DFT results

With r2SCAN, we obtain for an O atom (bonded to 2 In and 1 Ga; 3.99 Å from the defect) at an O vacancy holding two H (charge 0; as two H on metals; the missing O was bonded to 2 In and 2 Zn; nearest metals Zn at 2.1 Å, In at 2.2 Å, Zn at 2.6 Å, In at 3.2 Å and Ga at 3.4 Å) in low-density non-crystalline InGaZnO₄ (mass density 5.24 g/cm³) (remark: not checked against measurements; a learned potential made the glass; includes a lasting rearrangement of the glass; with the core hole its sign may differ) an initial-state O 1s core-level shift (CLS) from the mean O binding energy in the defect-free film of -0.22 eV and an O 1s binding energy shift in the initial-state approximation, relative to the same atom without the defect of 0.12 eV.